Task: estimate the HSE06 hybrid DFT result for the (0001) surface of ScInO3 (R-3) (9.5 Å film).
Answer: CBM depth below vacuum 2.71 eV

Q: What does PET-OMat-S (machine-learned potential) give for cubic ordered Si$_{0.125}$Ge$_{0.875}$ (P$\bar{4}$3m, cubic)?
A: The polycrystalline shear wave velocity is 3.072 km s⁻¹ and the Θ$_D$ (elastic) is 352.7 K.

Q: What does PBE+D3(BJ) give for the (11$\bar{2}$0) surface of trigonal InGaPSb (P3m1, trigonal) (8.5 Å film)?
A: The CBM depth below vacuum is 3.75 eV.

Q: What does DFT (PBEsol) give for a neutral V-on-Ti antisite in TiVO4 (P-421m) (24-atom cell, from the pure elements)?
A: The E$_f$ is 1.93 eV.